{"compound": "Al2TiRu3", "space_group": "P-3m1, #164", "method": "PBE", "remark": "doubtful: it includes the strain energy of another functional's geometry", "mixing energy relative to RuAl and RuTi in the Pm-3m structure [meV/atom]": -48.24}